Computed values

Crystal & Symmetry & System & Theory & Remark & Result \\
\hline
Ga₄ZnAs₄S & R3m & S_As, site 3a: 0 0 0.95 & hybrid DFT (HSE06) & - & (0/+1) level relative to the valence band maximum 1.42 eV; (0/+1) level's depth below the conduction band minimum 0.00 eV \\
In₂Ag₂Te₃S & C2 & self-trapped electron polaron & r2SCAN+rVV10 & no self-trapped carrier was found & polaron stabilization energy 0.00 eV \\
TiMoCu & P4/nmm & (100) surface, ending in half a plane of TiMoCu over TiMoCu & DFT (r2SCAN) & - & outward relaxation of surface Ti atoms relative to the slab center -0.16 Å; outward relaxation of surface Mo atoms relative to the slab center -0.16 Å; outward relaxation of surface Cu atoms relative to the slab center -0.09 Å \\
V₂Ba₂O₇ & P-1 & neutral Vac_O, O-rich chemical potentials, position 2i, (x, y, z) = (0.09, 0.44, 0.7) & DFT (r2SCAN) & - & ΔM_tot 0.0 Bohr magnetons \\
CdBeSe2 & Pna21 & Be vacancy & r2SCAN with HSE06 band edges & further charges may be stable & emission FWHM at room temperature for electron capture in charge state -1 0.37 eV \\
HfO2 & Pca21 & Si on Hf's site & hybrid DFT (HSE06) & - & total magnetic moment in charge state +1 1 Bohr magnetons; total magnetic moment in charge state 0 0 Bohr magnetons; total magnetic moment in charge state -1 1 Bohr magnetons; total magnetic moment in charge state -2 0 Bohr magnetons \\
Ca₃SeS₂ & P-3m1 & V_Se & r2SCAN with HSE06 band edges & further charges may be stable & (+1/+2) level relative to the valence band maximum 1.52 eV; (+1/+2) level's depth below the conduction band minimum 1.59 eV; (0/+1) level relative to the valence band maximum 2.58 eV; (0/+1) level's depth below the conduction band minimum 0.53 eV \\
Sc₅SiS₄ & I4/m & (100) surface, outermost layer ScS, subsurface ScSi & DFT (r2SCAN) & - & WF 3.2 eV \\
TaBaF₇ & Pa-3 & (100) surface, outermost layer F, subsurface F, F (out of TaF), F, Ta (out of TaF) and F & DFT (r2SCAN) & - & outward relaxation of surface F atoms relative to the slab center -0.11 Å \\
BaSb₂O₆ & P-31m & N_O & r2SCAN with HSE06 band edges & - & emission FWHM at room temperature for hole capture in charge state -1 0.67 eV \\
4H-SiC & - & Ge_Si-Ge_Si complex & hybrid DFT (HSE06) & - & binding energy for (Ge_Si–Ge_Si)⁰ formed from Ge_Si⁰ + Ge_Si⁰ (isolated defects minus complex) -0.03 eV \\
NiSi₂ & Fm-3m & Mo in dilute solid solution & DFT (r2SCAN) & it replaces Ni; with a chemical potential of -1.05 eV for the replaced atom & heat of solution ΔH_sol from the pure element 0.44 eV \\